rev-vdW-DF2 gives a two-dimensional (2D) nanosheet of 3R-MoSe2 (2-layer stack) (remark: doubtful) an ionization energy of 5.3 eV. PBEsol gives the (001) surface plane of indium chloride (InCl) (Cmcm) (d_slab = 13.4 Å) an ionization energy of 4.9 eV. r²SCAN+rVV10 predicts that a two-dimensional (2D) nanosheet of SnSSe (P63mc) (2-layer stack) (remark: doubtful) has an ionization energy of 6.7 eV. PBE+D3(BJ) gives the SnGeO4(100) surface (P-421m) (d_slab = 9.3 Å) an ionization energy of 7.9 eV. r2SCAN gives the (11-20) surface of Mg2Hg2S3Se (R3m) (10.5 Å film) an ionization energy of 6.1 eV. PBEsol gives the (100) surface plane of strontium titanium tin oxide (Sr2TiSnO6) (I4/m) (d_slab = 11.3 Å) an ionization energy of 6.4 eV. r2SCAN gives a two-dimensional (2D) nanosheet of BiSbTe3 (remark: doubtful) an ionization energy of 5.3 eV. LAK gives the c-BN(110) surface (d_slab = 8.9 Å) an ionization energy of 6.9 eV. rev-vdW-DF2 gives a two-dimensional (2D) nanosheet of lead bromide (PbBr2) (R-3m) (3-layer stack) an ionization energy of 7.1 eV. r2SCAN gives the (11-20) surface of GaAlAsBi (R3m) (12.6 Å film) an ionization energy of 4.6 eV. r2SCAN gives the wurtzite AlN(11-20) surface (P63mc) (d_slab = 9.4 Å) an ionization energy of 6.1 eV. When AlN (P63mc) is measured, the ionisation energy is 9.5 eV (air-exposed epitaxial film, unchanged after sputter and anneal, synchrotron ARUPS). HSE06@PBE predicts that the (100) surface plane of silver selenide (Ag2Se) (Cmcm) (d_slab = 6.9 Å) has an ionization energy of 5.8 eV. r2SCAN gives the (100) surface of AuPS4 (I-4) (13.1 Å film) an ionization energy of 6.0 eV. PBEsol predicts that the (010) surface plane of hafnium titanium oxide (HfTiO4) (Pc) (d_slab = 5.0 Å) has an ionization energy of 7.9 eV. PBEsol predicts that the (001) surface of rock-salt PbSe (Fm-3m) (9.2 Å film) has an ionization energy of 4.4 eV. HSE06 gives the (010) surface plane of magnesium zinc oxide (Mg5ZnO6) (Cmmm) (d_slab = 19.0 Å) an ionization energy of 5.5 eV.